Simulation summary

1. CsSiTe3 [Cc]: hybrid DFT (HSE06) lattice constant a 8.757 Å, lattice constant b 14.11 Å, lattice constant c 13.65 Å
2. HfTiNi₂Cu₂In₂ [P-4m2], neutral Ti_Hf, 32-atom host supercell, chemical potentials taken from the elemental phases: DFT (r2SCAN) formation energy 0.25 eV
3. Cs₂Li₂HfSe₄ [C222], neutral Hfᵢ, 36-atom host supercell, chemical potentials taken from the elemental phases: BLYP (remark: doubtful: it includes the strain energy of another functional's geometry) formation energy 2.45 eV
4. V5Cr [Cmmm], (100) surface, 10.4 Å film: DFT (LDA) calculated band gap 0.00 eV
5. Cs₂IrOCl₅(001) surface [Cmcm], thickness t = 8.6 Å: DFT (PBEsol) calculated band gap 0.86 eV
6. SnTe2 [P-3m1], (0001) surface, 11.4 Å film: hybrid DFT (HSE06) density of states within about 0.2 eV of the Fermi level 0.207 states/eV per atom
7. BaSrZrMnO₆ [F-43m]: hybrid DFT (HSE06) (remark: not the ground state) volume 12.7 Å³/atom
8. Ni2As [Fm-3m], (111) surface, 6.2 Å film: hybrid DFT (HSE06) work function 4.53 eV
9. NbMo₃Se₇Te [P1], Sc_Mo (next to 5 Se and 1 Te), site fraction 1/6: rVV10 substitution energy -0.42 eV
10. V4Pd4Ag3Au [C2]: DFT (PBEsol) (remark: doubtful) formation energy -0.04 eV/atom
11. NiZn₂O₄ [Imma], neutral Va_O (next to 2 Ni and 2 Zn), 28-atom host supercell, chemical potentials taken from the elemental phases: DFT (PBEsol) formation energy 1.85 eV
12. Li₃ScBi₂ [C2/m]: DFT (r2SCAN) (remark: doubtful: the average over energy may be far from the value at the Fermi level itself, and can even change the other way) density of states within about 0.4 eV of the Fermi level 0.200 states/eV per atom
13. antifluorite Li2S [Fm-3m], neutral S vacancy, 48-atom cell: DFT (PBEsol) mean outward shift of the defect site's first shell of neighbours 0.005 Å, largest shift of a host atom 0.006 Å
14. CdHg₃Se₃Te [R3m], Bi_Hg, site fraction 1/12: BEEF-vdW (remark: doubtful: it includes the strain energy of another functional's geometry) substitution energy 0.16 eV
15. RhIn₄ [P2/m]: DFT (r2SCAN) lattice constant a 4.518 Å, lattice constant b 4.518 Å, lattice constant c 5.946 Å
16. WAg(100) surface [Cmme], thickness t = 4.7 Å: DFT (LDA) (remark: doubtful: it includes the strain energy of another functional's geometry) surface energy 2.07 J/m2